Calculated properties

When threefold-coordinated F adjacent to Y in 2 nm HfO2 on 1.17 nm SiO2 is calculated with GGA-PBEsol, the equivalent oxide thickness is 1.62 nm.